DFT results

Within r2SCAN, the (010) surface plane of orthorhombic HfTiO4 [#18] (10.1 Å film) is found to have an electron affinity of 3.84 eV.

The (10-10) surface plane of Zr2CAl MAX phase (14.2 Å film) was studied in PBE (remark: doubtful: it includes the strain energy of another functional's geometry), where its surface energy equals 2.16 J/m2.